First-principles data

Task: estimate the DFT (PBE) result for Cu3CTe [Pmmm, orthorhombic].
Answer: E_form 0.5 eV per atom

Q: What does rigid-ion Morse (force field) give for SrTiO3 [P4mm, tetragonal] (remark: doubtful)?
A: The compression modulus is 169 GPa.
When SrTiO3 (perovskite, cubic, Pm-3m) is measured, the bulk modulus is 174.1 GPa (298 K, adiabatic, from single-crystal elastic constants, ultrasonic pulse).